Computed values

* (1 1 0)-oriented cubic BiAgMg surface (F-43m), 7.0 Å film: r²SCAN+SOC (remark: doubtful: it includes the strain energy of another functional's geometry) surface energy σ 0.55 J/m^2
* (10-10)-oriented rhombohedral SnAu2Ba surface (R-3m), 8.2 Å film: r²SCAN+SOC (remark: doubtful: it includes the strain energy of another functional's geometry) surface energy σ 0.62 J/m^2
* (11-20)-oriented rhombohedral NiPtF2 surface (R-3m), 7.0 Å film: DFT (r2SCAN) surface energy σ 0.83 J/m^2
* (11-20)-oriented rhombohedral HgMgS2 surface (R-3m), 7.9 Å film: hybrid DFT (HSE06) surface energy σ 0.23 J/m^2
* (0 1 0)-oriented monoclinic BiPd4Pt surface (C2/m), 8.5 Å film: DFT (PBEsol) surface energy σ 1.68 J/m^2
* (0 0 1)-oriented tetragonal VLaO4 surface (I41/a), 8.9 Å film: DFT (LDA) (remark: doubtful: it includes the strain energy of another functional's geometry) surface energy σ 0.87 J/m^2
* (0 1 0)-oriented monoclinic SnGeTe2 surface (Cm), 6.4 Å film: hybrid DFT (HSE06) (remark: doubtful: it includes the strain energy of another functional's geometry) surface energy σ 0.31 J/m^2
* Co2TlSe2 (I4/mmm), (101) surface, 10.9 Å film: BEEF-vdW (remark: doubtful: it includes the strain energy of another functional's geometry) surface energy σ 0.61 J/m^2
* (0 1 0)-oriented orthorhombic Sn2Au2CuAg surface (Cmme), 6.6 Å film: HSEsol (remark: doubtful: it includes the strain energy of another functional's geometry) surface energy σ 0.77 J/m^2
* (1 0 1)-oriented tetragonal Mn5Nb4Ta surface (P4/mmm), 11.9 Å film: r²SCAN+SOC (remark: doubtful: it includes the strain energy of another functional's geometry) surface energy σ 3.47 J/m^2
* (1 1 0)-oriented tetragonal NiPt2CoFe2 surface (P4mm), 3.7 Å film: EAM (force field) surface energy σ 2.49 J/m^2
* (1 0 0)-oriented orthorhombic Al6Au2Pd surface (Immm), 8.5 Å film: PET-OMat-S (machine-learned potential) surface energy σ 1.13 J/m^2
* (10-10)-oriented trigonal AlGa5N3As3 surface (P31m), 16.0 Å film: hybrid DFT (HSE06) (remark: doubtful: it includes the strain energy of another functional's geometry) surface energy σ -0.38 J/m^2
* Ga2AlP2Sb (Cm), (010) surface, 4.0 Å film: PBEsol+D3(BJ) (remark: doubtful: it includes the strain energy of another functional's geometry) surface energy σ 0.85 J/m^2
* (1 0 0)-oriented tetragonal LiNa2PSe4 surface (I-4), 10.7 Å film: PET-OMAD-S+D3(BJ) (machine-learned potential) surface energy σ 0.44 J/m^2
* Ba2CN2Br2 (C2/m), (010) surface, 4.6 Å film: DFT (LDA) (remark: doubtful: it includes the strain energy of another functional's geometry) surface energy σ 0.41 J/m^2
* (1 1 0)-oriented tetragonal Zn2CaSr3 surface (P4/mmm), 10.9 Å film: optB88-vdW surface energy σ 0.80 J/m^2
* V5GaAl2 (I4/mmm), (100) surface, 3.7 Å film: hybrid DFT (HSE06) (remark: doubtful: it includes the strain energy of another functional's geometry) surface energy σ 2.19 J/m^2
* Hg5S2Se2Te (I-4m2), (100) surface, 8.7 Å film: DFT (r2SCAN) surface energy σ 0.17 J/m^2
* (1 1 0)-oriented tetragonal Ni4Pt5Co surface (P4/mmm), 7.6 Å film: AM05 (remark: doubtful: it includes the strain energy of another functional's geometry) surface energy σ 2.67 J/m^2
* Ni2AgCuIn8 (P422), (110) surface, 4.6 Å film: DFT (r2SCAN) surface energy σ 0.67 J/m^2
* TiV2C2 (R-3m), (11-20) surface, 7.3 Å film: DFT (r2SCAN) surface energy σ 3.45 J/m^2
* (1 1 0)-oriented tetragonal Pd5MnMg4 surface (P4/mmm), 4.3 Å film: DFT (PBEsol) (remark: not the ground state) surface energy σ 1.34 J/m^2
* CaCu4Zn2 (I4/mmm), (101) surface, 11.7 Å film: PET-OMat-S (machine-learned potential) surface energy σ 1.20 J/m^2
* (0 1 0)-oriented orthorhombic AgYSi surface (Pnma), 8.3 Å film: hybrid DFT (HSE06) (remark: doubtful: it includes the strain energy of another functional's geometry) surface energy σ 1.51 J/m^2
* Sc4Rh2CuZn (R-3m), (10-10) surface, 6.6 Å film: SG4 (remark: doubtful: it includes the strain energy of another functional's geometry) surface energy σ 1.70 J/m^2
* Ca3La2 (R-3m), (11-20) surface, 3.7 Å film: BEEF-vdW (remark: doubtful: it includes the strain energy of another functional's geometry) surface energy σ 0.72 J/m^2
* (1 1 0)-oriented orthorhombic Au4Si surface (C2221), 14.0 Å film: DFT (r2SCAN) surface energy σ 0.89 J/m^2
* In3Al2PSb4 (R3m), (11-20) surface, 6.6 Å film: DFT (PBEsol) surface energy σ 0.53 J/m^2
* (1 0 0)-oriented orthorhombic LaSeCl surface (Pnma), 15.0 Å film: HISS (remark: doubtful: it includes the strain energy of another functional's geometry) surface energy σ 0.72 J/m^2
* (0 1 0)-oriented monoclinic SnCuAgTe3 surface (P21/m), 6.4 Å film: DFT (PBEsol) surface energy σ 0.41 J/m^2
* Ca2ScSbO6 (P21/c), (010) surface, 8.5 Å film: DFT (LDA) (remark: doubtful: it includes the strain energy of another functional's geometry) surface energy σ 1.66 J/m^2